Simulation summary

Within r2SCAN molecular dynamics, a knocked-on nitrogen atom in N2 O1 Si2 (sinoite structure, axes c < b < a, PKA bonded to 3 Si, 200-atom supercell, 0 K, recoil about 3° off [100] and 59° from the nearest bond direction, impact parameter 1.1 Å to the O atom 2.5 Å ahead, single trajectory at 18.8 eV PKA energy) is found to have a closest approach between any oxygen atom and any silicon atom in the cell of 1.47 Å and a closest approach between any two silicon atoms in the cell of 2.55 Å.